Computed values

ClF<sub>3</sub> [Pnma] by r2SCAN+rVV10 -> computed smallest direct gap 3.24 eV
N<sub>2</sub>H<sub>9</sub>InP<sub>2</sub>O<sub>8</sub> [Fdd2] by DFT-HSE06 -> computed smallest direct gap 5.97 eV, computed band gap in the presence of spin-orbit coupling 5.97 eV